{"compound": "Al2CuPN4", "space_group": "Pmn21", "method": "r2SCAN meta-GGA", "magnetic moment [μB/atom]": 0.00}
{"compound": "Ta2HfB7", "space_group": "C2/m", "method": "r2SCAN meta-GGA", "magnetic moment [μB/atom]": 0.00}
{"compound": "A15 PtMo3", "method": "r2SCAN meta-GGA", "magnetic moment [μB/atom]": 0.00}
{"compound": "InRbS2", "space_group": "I-42d", "method": "r2SCAN meta-GGA", "magnetic moment [μB/atom]": 0.00}